Computed values

rev-vdW-DF2 predicts that WMoTe4 in P-6m2 (at 4.5 GPa) has a volume strain ε<sub>V</sub> of -8.134 %. GGA-PBEsol gives ordered Ga<sub>0.25</sub>Al<sub>0.75</sub>N in P-4m2, #115 (pressurized to 20 GPa) a volume strain ε<sub>V</sub> of -8.143 %. GGA-PBE predicts that SrAl<sub>2</sub>ZrO<sub>6</sub> in R32, #155 (pressurized to 6 GPa) has a volume strain ε<sub>V</sub> of -3.237 %. LDA gives Pb<sub>2</sub>SnNbO<sub>6</sub> in P4/mmm, #123 (pressurized to 10 GPa) a volume strain ε<sub>V</sub> of -5.269 %. GGA-PBE gives Sr<sub>3</sub>CrN<sub>3</sub> in P6<sub>3</sub>/m, #176 (pressurized to 5 GPa) a volume strain ε<sub>V</sub> of -7.651 %. GGA-PBEsol predicts that KLiNb2O6 in R32 (at 4 GPa) has a volume strain ε<sub>V</sub> of -2.872 %. GGA-PBEsol gives Mo<sub>4</sub>RuCo in R-3m, #166 (pressurized to 6 GPa) a volume strain ε<sub>V</sub> of -2.689 %. GGA-PBE gives ordered Cd<sub>0.25</sub>Hg<sub>0.25</sub>Zn<sub>0.5</sub>S in P3m1, #156 (pressurized to 8 GPa) a volume strain ε<sub>V</sub> of -10.35 %. GGA-PBEsol predicts that Sn<sub>3</sub>SSe<sub>2</sub> in P-3m1, #164 (pressurized to 4.5 GPa) has a volume strain ε<sub>V</sub> of -6.575 %. GGA-PBEsol predicts that 15R-zinc sulfide in R3m, #160 (pressurized to 3 GPa) has a volume strain ε<sub>V</sub> of -3.359 %. GGA-PBE predicts that YPb<sub>2</sub>TaO<sub>6</sub> in P4/mmm, #123 (pressurized to 12 GPa) has a volume strain ε<sub>V</sub> of -6.972 %. GGA-PBE gives Ti<sub>4</sub>CrN<sub>5</sub> in R-3m, #166 (pressurized to 6 GPa) a volume strain ε<sub>V</sub> of -2.111 %. r²SCAN gives ordered Ba<sub>0.5</sub>Ca<sub>0.5</sub>WO<sub>4</sub> in I-4, #82 (pressurized to 5 GPa) a volume strain ε<sub>V</sub> of -5.963 %. GGA-PBEsol predicts that CsYO<sub>2</sub> in P6<sub>3</sub>/mmc, #194 (pressurized to 1.5 GPa) has a volume strain ε<sub>V</sub> of -1.639 %. GGA-PBEsol gives PbZrO2Se in P4/mmm (at 7.5 GPa) a volume strain ε<sub>V</sub> of -6.067 %. LDA predicts that IrPd<sub>3</sub> in P-6m2, #187 (pressurized to 2 GPa) has a volume strain ε<sub>V</sub> of -0.740 %. GGA-PBEsol predicts that hafnium nitride (HfN) in P6<sub>3</sub>/mmc, #194 (pressurized to 10 GPa) has a volume strain ε<sub>V</sub> of -3.210 %. GGA-PBEsol gives defect chalcopyrite cadmium thioaluminate (pressurized to 6 GPa) a volume strain ε<sub>V</sub> of -10.84 %. GGA-PBE gives BVSi<sub>2</sub> in R3m, #160 (pressurized to 2 GPa) a volume strain ε<sub>V</sub> of -1.429 %. GGA-PBEsol gives Au3Ag2Cu2Al2 in P3m1 (at 1.5 GPa) a volume strain ε<sub>V</sub> of -1.020 %. r²SCAN gives Pb<sub>2</sub>BiNbO<sub>6</sub> in P4/mmm, #123 (pressurized to 2 GPa) a volume strain ε<sub>V</sub> of -1.520 %. GGA-PBE predicts that TeMoO<sub>6</sub> in P4/mmm, #123 (pressurized to 5 GPa) has a volume strain ε<sub>V</sub> of -2.422 %. r²SCAN gives HfGeSi<sub>2</sub>O<sub>8</sub> in P3m1, #156 (pressurized to 4.5 GPa) a volume strain ε<sub>V</sub> of -3.367 %. GGA-PBEsol gives GeBi2S2Te2 in I-4m2 (at 6 GPa) a volume strain ε<sub>V</sub> of -9.223 %. PBE+D3(BJ) gives ReAsF in P-6m2, #187 (pressurized to 0.5 GPa) a volume strain ε<sub>V</sub> of -0.639 %. PBE+D3(BJ) gives AgSbOTe in P3m1, #156 (pressurized to 6 GPa) a volume strain ε<sub>V</sub> of -11.23 %. GGA-PBEsol predicts that RuMoCN in P-6m2, #187 (pressurized to 6 GPa) has a volume strain ε<sub>V</sub> of -1.658 %. rev-vdW-DF2 gives Ge<sub>2</sub>As<sub>2</sub>Te<sub>5</sub> in P-3m1, #164 (pressurized to 6 GPa) a volume strain ε<sub>V</sub> of -9.721 %. r²SCAN gives TiWO<sub>5</sub> in I4mm, #107 (pressurized to 4 GPa) a volume strain ε<sub>V</sub> of -2.828 %. r²SCAN gives PtNiAl<sub>3</sub> in P3m1, #156 (pressurized to 16 GPa) a volume strain ε<sub>V</sub> of -8.246 %. GGA-PBEsol gives BaInP in I41md (at 1.5 GPa) a volume strain ε<sub>V</sub> of -3.408 %. GGA-PBEsol predicts that ordered CsPbCl<sub>1.5</sub>Br<sub>1.5</sub> in P-4m2, #115 (pressurized to 1 GPa) has a volume strain ε<sub>V</sub> of -3.897 %.